DFT results

With PET-OMat-S (machine-learned potential), we obtain for a (10-10)-oriented surface of Pb6S5Se (P-3m1, #164) (7.3 Å film) a surface energy of 0.33 J/m2.
With PBE+D3(BJ), we obtain for a two-dimensional crystal of BiSbSe3 (R3m, #160) (3 layers) (remark: doubtful) an electron affinity of 4.99 eV.
With DFT-LDA, we obtain for a two-dimensional crystal of Janus PtSSe (P3m1, #156) (1 layer) (remark: doubtful) an ionization energy of 6.53 eV.
Calculations on a (010)-oriented surface of TiVO4 (Cmmm, #65) (9.7 Å film) with DFT-LDA yield a work function of 5.36 eV.
With r2SCAN+D3(BJ), we obtain for CsVBr3 (P63/mmc) (remark: not the ground state) a largest spin moment on one atom of 2.576 μB. As measured, it has an ordered moment of 1.8 μB (CsNiCl3 type, for V, extrapolated to 0 K, neutron diffraction).
Calculations on Au_Mg (site 1 of 2) in Mg2AlNbO6 (R3, #146) (25% Au) with GGA-PBE yield a lattice constant a of 5.139 Å, a lattice constant c of 14.29 Å, a mean distance from the doped site to its 6 nearest neighbours of 2.343 Å and a change in volume per atom of 4.171 %.
Calculations on LiS (P63/mmc, #194) with GGA-PBE yield a theoretical band gap of 1.05 eV.
Calculations on S_Se^{×} (site 2 of 3) in ordered GaSe0.75S0.25 (P3m1, #156) (under +2% of biaxial strain in the (0001) plane, 32-atom cell, from the pure elements) with PBE+D3(BJ) yield a defect formation energy of -0.27 eV.